Calculated properties

According to r²SCAN, ZrBeSi (#194) has an atomic volume of 14.5 Å³/atom. According to r²SCAN, Re₂BeSi₃ (#99) has an atomic volume of 12.3 Å³/atom. According to r2SCAN+rVV10, RbMn₂ScTe₄ (#42) has an atomic volume of 45.0 Å³/atom. According to r2SCAN+rVV10, RbK₃Pt₂Te₄ (#8) has an atomic volume of 33.3 Å³/atom. At the PBE+U level, BeMnO2 (I-42d) shows an atomic volume of 9.8 Å³/atom. At the r2SCAN+D4 level, NSF (Cm) shows an atomic volume of 19.8 Å³/atom. According to r2SCAN+rVV10, EuSiSe₃ (#4) has an atomic volume of 27.9 Å³/atom. According to r2SCANh, NaLaS4 (P4/nbm) has an atomic volume of 22.6 Å³/atom.